First-principles data

polar orthorhombic (Pca21) Hf₀.₅Zr₀.₅O₂ with Sc on 12.5% of the cation sites and W on 6.25% of the cation sites, fully relaxed, one Hf₁₃Zr₁₃Sc₄W₂O₆₄ SQS, uniform switching through the tetragonal P4_2/nmc structure / PBEsol (remark: not checked against measurements; the tetragonal structure is distorted) / ferroelectric switching barrier 42.8 meV per formula unit / total energy change on polarization reversal with the dopant configuration frozen 1.8 meV per formula unit / spontaneous polarization Ps (half the switched charge along c) 51.5 μC/cm²
wz-AlN:Mg,Ti with 8.33% Mg and 8.33% Ti as percentages of all cation sites, (0001) film, -2% biaxial strain, Al₄₀Mg₄Ti₄N₄₈ SQS cell, homogeneous polarization switching via the h-BN-like structure / r²SCAN+rVV10 (remark: not checked against measurements) / ferroelectric switching barrier 477.8 meV per formula unit / total energy change on polarization reversal with the dopant configuration frozen 5.9 meV per formula unit / spontaneous polarization Ps (half the switched charge along c) 139.4 μC/cm²
polar orthorhombic (Pca21) Hf₀.₅Zr₀.₅O₂ with Sr on 3.12% of the cation sites and Ta on 6.25% of the cation sites, fully relaxed, one Zr₁₅Hf₁₄Ta₂SrO₆₄ SQS, uniform shift-across (SA) switching path through Pbcm, O passing through the cation planes / LDA (remark: not checked against measurements) / ferroelectric switching barrier 138.5 meV per formula unit / total energy change on polarization reversal with the dopant configuration frozen -0.6 meV per formula unit / spontaneous polarization Ps (half the switched charge along c) 66.3 μC/cm²
wz-AlN:Mg,Si with 8.33% Mg and 8.33% Si as percentages of all cation sites, (0001) film, εxx = εyy = 0%, single SQS cell (Al₄₀Mg₄Si₄N₄₈), lowest unconstrained switching pathway found, 48 f.u. switched / PBEsol (remark: not checked against measurements) / ferroelectric switching barrier 81.2 meV per formula unit